DFT results

When an isolated H adatom on the bare InAs(110) surface is calculated with r²SCAN+rVV10 (remark: this method missed its lab check on barriers; the search for paths was incomplete; the program warned about an electronic state), the hopping diffusion barrier in the second easiest direction is 1.190 eV.